First-principles data

[HSE06 on r2SCAN geometries] amorphous-phase InGaZnO4, O atom (bonded to 3 Ga; 2.76 Å from the defect) at an O vacancy holding one H (charge -1; as H on metal; the missing O was bonded to 1 In and 2 Ga; nearest metals Ga at 1.5 Å, Zn at 1.6 Å, Zn at 2.3 Å, Ga at 2.5 Å and Ga at 3.0 Å) (remark: such values missed their lab check; a learned potential made the glass; metals trap two of the electrons, and in HSE06 such forms are almost never as stable as charge +1): quadrupole coupling C_Q of ¹⁷O = 5.18 MHz